First-principles data

An In atom (neighbours O at 2.07, 2.12 and 2.16 Å; H at 1.97 Å; nearest metal Ga at 2.99 Å; 1.79 Å from the defect) at an O vacancy with one H 2.3 Å away (charge 0; as H on metal; the missing O was bonded to 2 In and 1 Ga; the metals nearest to the vacant site are Ga at 1.7 Å, In at 1.8 Å, In at 2.5 Å, Ga at 2.9 Å and Zn at 3.1 Å) in amorphous In-Ga-Zn oxide (In:Ga:Zn = 2:3:1) was studied in HSE06 on r²SCAN geometries (remark: not checked against measurements; a learned potential made the glass; this method's Ga and In couplings were 30 to 70% too small in two measured radicals; the isotropic part lacks core polarization; this form is never the stable one in HSE06), where its A_iso(¹¹⁵In) equals 1383 MHz, its ¹¹⁵In hyperfine interaction along the principal axis of weakest coupling equals 1325 MHz, its principal hyperfine parameter Aii of ¹¹⁵In (second largest in magnitude) equals 1337 MHz and its principal value of A(¹¹⁵In) with the largest magnitude equals 1486 MHz.
Within LAK on r²SCAN geometries, an In atom (neighbours O at 2.09, 2.13, 2.16, 2.23, 2.26 and 2.51 Å; nearest metal Ga at 3.12 Å; 3.73 Å from the defect) at an O vacancy holding one H (charge 0; as H on metal; the missing O was bonded to 1 In, 1 Ga and 1 Zn; nearest metals Ga at 1.7 Å, Zn at 2.2 Å, In at 2.6 Å, Zn at 3.1 Å and Zn at 3.5 Å) in a-InGaZnO4 at a low density of 5.53 g/cm³ (remark: not checked against measurements; a learned potential made the glass; the isotropic part lacks core polarization; this form is never the stable one in HSE06) is found to have an A_iso(¹¹⁵In) of 38.1 MHz, a ¹¹⁵In hyperfine interaction along the principal axis of weakest coupling of 37.3 MHz, a principal hyperfine parameter Aii of ¹¹⁵In (second largest in magnitude) of 37.7 MHz and a principal value of A(¹¹⁵In) with the largest magnitude of 39.4 MHz.